{"compound": "YSc2InN4", "space_group": "Cmmm, no. 65", "method": "r2SCAN meta-GGA", "average electron effective mass [m₀]": 0.34}
{"compound": "Sc5AgS8", "space_group": "F-43m, no. 216", "method": "DFT (PBEsol)", "average electron effective mass [m₀]": 0.60}
{"compound": "sodium tellurite (Na2TeO3)", "space_group": "P321, no. 150", "method": "r2SCAN+D3(BJ)", "average electron effective mass [m₀]": 1.07}
{"compound": "AuCuAl2Te4", "space_group": "I-42m, no. 121", "method": "v2-sregTM", "average electron effective mass [m₀]": 0.11}
{"compound": "ScGa4AlP6", "space_group": "P3m1, no. 156", "method": "r2SCAN meta-GGA", "remark": "doubtful", "average electron effective mass [m₀]": 1.55}
{"compound": "Li2SrS2", "space_group": "P-3m1, no. 164", "method": "DFT (PBEsol)", "average electron effective mass [m₀]": 0.66}
{"compound": "BiSbSeTe2", "space_group": "P2/m, no. 10", "method": "r2SCAN+rVV10", "average electron effective mass [m₀]": 0.10}
{"compound": "Ag2InScSe3S", "space_group": "P1", "method": "r2SCAN+SOC", "average electron effective mass [m₀]": 0.33}
{"compound": "HfSnGe2O8", "space_group": "Cmmm, no. 65", "method": "DFT (PBEsol)", "average electron effective mass [m₀]": 0.28}
{"compound": "NaIBr2", "space_group": "R-3m, no. 166", "method": "DFT-LDA", "average electron effective mass [m₀]": 0.35}
{"compound": "SrMgBr2", "space_group": "R-3m, no. 166", "method": "DFT (PBEsol)", "remark": "doubtful", "average electron effective mass [m₀]": 0.28}
{"compound": "InGa4N5", "space_group": "I-4m2, no. 119", "method": "r2SCAN+SOC", "average electron effective mass [m₀]": 0.14}
{"compound": "RbLi2F3", "space_group": "Immm, no. 71", "method": "DFT-LDA", "average electron effective mass [m₀]": 0.56}
{"compound": "Ba2ZrSnO6", "space_group": "P4/mmm, no. 123", "method": "r2SCAN meta-GGA", "average electron effective mass [m₀]": 0.33}
{"compound": "Cs2TaOBr3Cl2", "space_group": "Fmm2", "method": "TM", "average electron effective mass [m₀]": 1.46}
{"compound": "InGa4BP6", "space_group": "P3m1", "method": "r2SCAN meta-GGA", "average electron effective mass [m₀]": 0.20}
{"compound": "KTlIn2F4", "space_group": "Pm, no. 6", "method": "r2SCAN meta-GGA", "average electron effective mass [m₀]": 0.54}
{"compound": "CsKRb2Mg4Sb4", "space_group": "I4mm", "method": "r2SCAN meta-GGA", "average electron effective mass [m₀]": 0.30}
{"compound": "Al3PAs2", "space_group": "Pmm2", "method": "DFT-LDA", "average electron effective mass [m₀]": 0.36}
{"compound": "NaAu3TiTe4", "space_group": "P-43m, no. 215", "method": "DFT (PBEsol)", "average electron effective mass [m₀]": 0.27}
{"compound": "RbAlS2", "space_group": "C2/c, no. 15", "method": "r2SCAN-L", "average electron effective mass [m₀]": 0.35}
{"compound": "GaAlBAs3", "space_group": "C2221, no. 20", "method": "r2SCAN meta-GGA", "average electron effective mass [m₀]": 0.32}
{"compound": "Cs2MgZnAg2Se4", "space_group": "C222", "method": "N12", "average electron effective mass [m₀]": 0.27}
{"compound": "FeAlGa", "space_group": "Fdd2, no. 43", "method": "r2SCAN+rVV10", "average electron effective mass [m₀]": 3.54}
{"compound": "SrCaTi2N4", "space_group": "P4mm, no. 99", "method": "HLE17", "remark": "doubtful", "average electron effective mass [m₀]": 0.37}
{"compound": "ZnCdAs2O7", "space_group": "Cc, no. 9", "method": "r2SCAN+rVV10", "average electron effective mass [m₀]": 0.31}
{"compound": "LiAlSnPbO6", "space_group": "R3, no. 146", "method": "mBJ", "average electron effective mass [m₀]": 0.41}
{"compound": "Ba3GeS4O", "space_group": "R3m", "method": "r2SCAN+D3(BJ)", "average electron effective mass [m₀]": 0.66}
{"compound": "Ba4SnGe3O12", "space_group": "P1, no. 1", "method": "r2SCAN+D3(BJ)-ATM", "average electron effective mass [m₀]": 0.55}
{"compound": "Zn3Al3SbAs2Se3", "space_group": "Cm, no. 8", "method": "r2SCAN meta-GGA", "average electron effective mass [m₀]": 0.14}
{"compound": "Th3Te3H3IBr2", "space_group": "Cm", "method": "rVV10", "remark": "doubtful: two programs disagree under rVV10", "average electron effective mass [m₀]": 2.49}
{"compound": "MgHfGeO5", "space_group": "Cmc21, no. 36", "method": "DFT (PBEsol)", "average electron effective mass [m₀]": 0.49}